DFT results

Within DFT-r2SCAN, C substituting for B in Pd13B2 (space group P-1) (1 in 4) is found to have an a-axis lattice constant of 4.902 Å, a b-axis length of 6.300 Å, a lattice parameter c of 7.596 Å, an average distance from the dopant site to its 6 nearest neighbors of 2.030 Å and a change in cell volume per atom of -0.028 %.
S substituting for O (next to 4 Lu) in Lu6WO12 (space group R-3) (4.17% S) was studied in DFT-r2SCAN, where its a-axis lattice constant equals 9.727 Å, its lattice parameter c equals 9.166 Å, its average distance from the dopant site to its 4 nearest neighbors equals 2.506 Å and its change in cell volume per atom equals 2.921 %.
Within DFT-r2SCAN, As substituting for Hg in HgTe (space group F-43m) (1 in 16) is found to have an a-axis lattice constant of 6.592 Å, an average distance from the dopant site to its 4 nearest neighbors of 2.831 Å and a change in cell volume per atom of 0.760 %.
Br substituting for F (site 1 of 2) in In2ZrF6 (space group C2/m) (1 in 18) was studied in DFT-PBEsol (remark: doubtful), where its a-axis lattice constant equals 7.573 Å, its b-axis length equals 7.720 Å, its lattice parameter c equals 6.936 Å and its change in cell volume per atom equals 5.740 %.
Pb at the Sn position in Ca2SnTe3 (space group C2/m) (substituted fraction x = 1/5) was studied in DFT-r2SCAN, where its a-axis lattice constant equals 7.831 Å, its b-axis length equals 13.64 Å, its lattice parameter c equals 4.527 Å, its average distance from the dopant site to its 6 nearest neighbors equals 3.249 Å and its change in cell volume per atom equals 0.469 %.
Within DFT-r2SCAN, Nb substituting for In in zinc-blende InAs (space group F-43m) (12.5% Nb) is found to have an a-axis lattice constant of 6.093 Å, an average distance from the dopant site to its 4 nearest neighbors of 2.578 Å and a change in cell volume per atom of -0.744 %.
Br at the S position (site 2 of 3) in SnPt4S3Se7 (space group P3m1) (substituted fraction x = 1/12) was studied in r2SCAN+D3(BJ), where its a-axis lattice constant equals 3.698 Å, its lattice parameter c equals 27.05 Å, its average distance from the dopant site to its 3 nearest neighbors equals 2.663 Å and its change in cell volume per atom equals 0.663 %.
Within DFT-r2SCAN, Co at the Nb position in WC-type NbN (space group P-6m2) (substituted fraction x = 1/18) is found to have an a-axis lattice constant of 2.946 Å, a lattice parameter c of 2.866 Å, an average distance from the dopant site to its 6 nearest neighbors of 2.297 Å and a change in cell volume per atom of -0.832 %.
Au at the Sn position in A15 Ta3Sn (substituted fraction x = 1/8) was studied in DFT-r2SCAN, where its a-axis lattice constant equals 5.284 Å, its average distance from the dopant site to its 12 nearest neighbors equals 2.951 Å and its change in cell volume per atom equals -0.524 %.
NaRhS2 (space group R-3m) was studied in DFT-r2SCAN, where its a-axis lattice constant equals 3.609 Å and its lattice parameter c equals 18.77 Å.
As at the Nb position in tetragonal LaNbO4 (x_As = 25%) was studied in DFT-HSE06, where its a-axis lattice constant equals 5.350 Å, its lattice parameter c equals 11.69 Å, its average distance from the dopant site to its 4 nearest neighbors equals 1.701 Å and its change in cell volume per atom equals -1.157 %.
Within DFT-r2SCAN, P at the Se position (3-fold site) in LaCuSe2 (space group P21/c) (substituted fraction x = 1/16) is found to have an a-axis lattice constant of 6.848 Å, a b-axis length of 7.592 Å, a lattice parameter c of 7.226 Å, an average distance from the dopant site to its 3 nearest neighbors of 2.301 Å and a change in cell volume per atom of -0.403 %.
Pb at the Mo position in Zr6MoAg (space group C2/m) (substituted fraction x = 1/4) was studied in DFT-r2SCAN, where its a-axis lattice constant equals 6.712 Å, its b-axis length equals 6.698 Å, its lattice parameter c equals 8.379 Å, its average distance from the dopant site to its 8 nearest neighbors equals 3.056 Å and its change in cell volume per atom equals 1.942 %.
Cu at the Co position (site 1 of 2) in Y5Co2Si (space group Fmmm) (substituted fraction x = 1/8) was studied in DFT-r2SCAN, where its a-axis lattice constant equals 10.44 Å, its b-axis length equals 10.63 Å, its lattice parameter c equals 13.32 Å, its average nearest-neighbor distance at the doped site equals 2.615 Å and its change in cell volume per atom equals 0.104 %.
Within DFT-r2SCAN, Ti at the Ta position in Ta2Co (space group I4/mcm) (substituted fraction x = 1/16) is found to have an a-axis lattice constant of 6.066 Å, a lattice parameter c of 4.970 Å, an average distance from the dopant site to its 15 nearest neighbors of 2.959 Å and a change in cell volume per atom of -0.356 %.
Within DFT-PBEsol, a (101) film of TaCu (about 10 Å thick ({221} on the underlying cubic axes)) is found to have an a-axis lattice constant of 2.781 Å, a b-axis length of 8.052 Å, a nearest-neighbor distance averaged over all atoms of 2.583 Å and a vertical distance between the top and bottom atoms of 9.380 Å.
Pt substituting for Fe in Fe2B (space group I4/mcm) (1 in 16) was studied in DFT-PBEsol, where its a-axis lattice constant equals 5.028 Å, its lattice parameter c equals 4.212 Å, its average distance from the dopant site to its 15 nearest neighbors equals 2.526 Å and its change in cell volume per atom equals 3.123 %.
Within DFT-r2SCAN, Y2CrAgC (space group P4/mmm) is found to have an a-axis lattice constant of 5.023 Å and a lattice parameter c of 3.889 Å.
Within DFT-r2SCAN, Hf at the Ti position (next to 1 Ti, 12 V and 3 Zr) in ordered Zr0.25Ti0.75V2 (space group P3m1) (substituted fraction x = 1/9) is found to have an a-axis lattice constant of 5.073 Å, a lattice parameter c of 8.217 Å, an average distance from the dopant site to its 16 nearest neighbors of 3.072 Å and a change in cell volume per atom of 0.829 %.
Cd at the Sn position in Zr5Sn3P (space group P63/mcm) (substituted fraction x = 1/12) was studied in DFT-r2SCAN, where its a-axis lattice constant equals 8.597 Å, its lattice parameter c equals 5.963 Å, its average distance from the dopant site to its 13 nearest neighbors equals 3.226 Å and its change in cell volume per atom equals 0.119 %.
Ta at the In position in beta-W-type Nb3In (substituted fraction x = 1/8) was studied in DFT-r2SCAN, where its a-axis lattice constant equals 5.301 Å, its average distance from the dopant site to its 12 nearest neighbors equals 2.931 Å and its change in cell volume per atom equals -0.291 %.
Within DFT-PBEsol, Au at the Ag position (3-fold site) in Ag2BiO3 (space group Pnn2) (substituted fraction x = 1/8) is found to have an a-axis lattice constant of 6.090 Å, a b-axis length of 6.275 Å, a lattice parameter c of 9.498 Å, an average distance from the dopant site to its 3 nearest neighbors of 2.293 Å and a change in cell volume per atom of 0.756 %.
Zn at the Mg position (12-fold site) in Mg8YAg4 (space group C2/m) (substituted fraction x = 1/16) was studied in DFT-r2SCAN, where its a-axis lattice constant equals 11.17 Å, its b-axis length equals 9.677 Å, its lattice parameter c equals 5.606 Å, its average distance from the dopant site to its 12 nearest neighbors equals 2.996 Å and its change in cell volume per atom equals -1.594 %.
Zr5AlPb2 (space group I4/mcm) was studied in DFT-r2SCAN, where its a-axis lattice constant equals 11.32 Å, its lattice parameter c equals 5.580 Å, its crystal density equals 8.337 g cm⁻³, its nearest-neighbor distance averaged over all atoms equals 2.898 Å and its minimum interatomic distance equals 2.790 Å.